DFT results

Y₃NiSn₅ (space group P31m, no. 157), neutral tin monovacancy (10-fold site), 27-atom cell, from the pure elements | GAM (remark: doubtful: it includes the strain energy of another functional's geometry) | formation energy 1.93 eV